Computed values

polar orthorhombic (Pca21) HfO2 with Gd on 6.25% of the cation sites, Sc on 6.25% of the cation sites and compensating vacancies on 3.12% of the O sites, stress-free, one quasi-random Hf28Gd2Sc2O62 cell, single domain, axis 1 the long one and 3 along the polarization as counted from fluorite / GGA-PBEsol (remark: not checked against measurements) / elastic constant C44: 77 GPa / elastic constant C55: 73 GPa / elastic constant C66: 105 GPa
Pca2₁ HfO2 with 6.25% Gd on cation sites, compensated by vacancies on 1.56% of O sites, (001) film at -3% biaxial strain, one quasi-random Hf30Gd2O63 cell, single domain, axis 1 the long one and 3 along the polarization as counted from fluorite / r²SCAN (remark: not checked against measurements) / elastic constant C44: 95 GPa / elastic constant C55: 97 GPa / elastic constant C66: 144 GPa
Pca2₁ HfO2 with 6.25% Ni on cation sites, compensated by vacancies on 3.12% of O sites, stress-free, one quasi-random Hf30Ni2O62 cell, single domain, axis 1 the long one and 3 along the polarization as counted from fluorite / GGA-PBEsol (remark: not checked against measurements) / elastic constant C44: 77 GPa / elastic constant C55: 78 GPa / elastic constant C66: 106 GPa
Pca2₁ HfO2 with 3.12% Mg on cation sites, compensated by vacancies on 1.56% of O sites, (111) film at -3% biaxial strain, one quasi-random Hf31MgO63 cell, single domain, axis 1 the long one and 3 along the polarization as counted from fluorite / GGA-PBEsol (remark: not checked against measurements) / elastic constant C44: 87 GPa / elastic constant C55: 93 GPa / elastic constant C66: 130 GPa